Computed values

crystal  space group  case  functional  remark  result
PtKS6I  #149  +1.5% isotropic strain within the (10-10) plane  GGA-PBE  -  density of states N(E) averaged over approximately EF ± 0.2 eV 0.847 states/eV per atom
NiC3P4  #121  under an applied pressure of 4 GPa  rev-vdW-DF2  doubtful  density of states N(E) averaged over approximately EF ± 0.2 eV 0.030 states/eV per atom
Mn2NF2Cl  #47  -  GGA-PBE  not the ground state  density of states N(E) averaged over approximately EF ± 0.2 eV 0.469 states/eV per atom; spin polarisation near the Fermi level 72.32 %; maximum atom-resolved spin moment 3.500 μB
SnGeIn2Te5  #160  lattice fixed to that of SnGeBi2Te5  rev-vdW-DF2  -  density of states N(E) averaged over approximately EF ± 0.2 eV 0.341 states/eV per atom
PdNi3GeSi3  #6  -  GGA-PBE  -  density of states N(E) averaged over approximately EF ± 0.2 eV 0.278 states/eV per atom
TiF  Fm-3m  at 10 GPa  vdW-DF-cx  -  density of states N(E) averaged over approximately EF ± 0.2 eV 1.005 states/eV per atom; mean Fermi speed 4.369 10⁵ m/s
ReMoSe4  #160  lattice fixed to that of MoReS4  DFT-LDA  -  density of states N(E) averaged over approximately EF ± 0.2 eV 0.453 states/eV per atom
Co2Cu  #164  -  r²SCAN  -  density of states N(E) averaged over approximately EF ± 0.2 eV 0.532 states/eV per atom; mean Fermi speed 5.017 10⁵ m/s; spin polarisation near the Fermi level -50.39 %; maximum atom-resolved spin moment 1.805 μB
Sn2Ge3Si3  #8  uniaxial [100] strain of +1%  GGA-PBE  -  density of states N(E) averaged over approximately EF ± 0.2 eV 0.041 states/eV per atom; elastic strain energy 0.866 meV per atom; σ_uniaxial (tensile > 0) 1.157 GPa
ReSSe  R3m  -  rev-vdW-DF2  -  density of states N(E) averaged over approximately EF ± 0.2 eV 0.739 states/eV per atom; mean Fermi speed 3.289 10⁵ m/s; VRH shear modulus G 27.30 GPa; Young's modulus E in the Hill approximation 69.31 GPa; C11 138.2 GPa; C12 11.41 GPa
InGaSb2N4  Pm  -  SCAN  -  density of states N(E) averaged over approximately EF ± 0.2 eV 0.062 states/eV per atom
YCa2CP  #123  -  DFT-LDA  -  density of states N(E) averaged over approximately EF ± 0.2 eV 0.168 states/eV per atom